LaSiC6 (Pmmn) was studied in r2SCAN+D4, where its computed band gap equals 0.00 eV.
AgRe8Te8Se8Cl31 (P1) was studied in HSE06+D3, where its computed band gap equals 2.14 eV.
Ga5IrSi3O15 (P21/m) was studied in HSEsol, where its computed band gap equals 3.04 eV.
Within r2SCAN+rVV10, SnPbI6 (P-3m1) is found to have a computed band gap of 1.41 eV.